Compound, Symmetry, Case, Method, Remark, Lattice thermal conductivity κL at 200 K [W/mK], Lattice thermal conductivity κL at 400 K [W/mK], Lattice thermal conductivity κL at 600 K [W/mK]
3C-SiC, -, "hafnium dopant on a silicon site, neutral, defect concentration 1 × 10²⁰ cm⁻³", PBEsol (partly with r2SCAN force constants) + T-matrix and Boltzmann transport, "the same calculation in r2SCAN missed its lab check; from a small supercell, whose images affect the defect strongly", 190, 133, 100
wurtzite AlN, P6₃mc, "tantalum in an interstitial position, +5 charge state, 1 × 10²⁰ defects per cm³, excluding scattering by free carriers, isotropic average", r2SCAN + T-matrix and Boltzmann transport, this method missed its lab check on dopants that give free carriers; the defect's scattering is probably a little low, 90.0, 61.4, 49.5
zinc-blende InAs, F-43m, "interstitial Cu, charge +1, no free-carrier scattering, 1e20 defects/cm³", r2SCAN + T-matrix and Boltzmann transport, this method missed its lab check on dopants that give free carriers; the defect's scattering is probably a little low; the host's gap nearly or wholly closes in this functional, 22.2, 11.8, 7.80
bixbyite In₂O₃, Ia-3, "phosphorus dopant on an oxygen site, 1×10²⁰ cm⁻³ defects in the +1 charge state, P displaced from the lattice site on relaxation, without phonon–carrier scattering", r2SCAN + T-matrix and Boltzmann transport, this method missed its lab check on dopants that give free carriers; the defect's scattering is probably a little low, 15.3, 7.88, 5.55